ZrCdO₃ (space group Pnma) was studied in r²SCAN, where its Voigt–Reuss–Hill shear modulus equals 77.96 GPa, its Young's modulus (Voigt–Reuss–Hill average) equals 204.7 GPa, its Poisson's ratio from the Hill-averaged bulk and shear moduli equals 0.312, its longitudinal sound velocity v_l (polycrystalline) equals 6.592 km/s and its polycrystalline transverse sound velocity equals 3.442 km/s. SiSb₄Te₇ (space group P3̄m1) was studied in HSE06, where its calculated VBM–CBM gap equals 0.55 eV.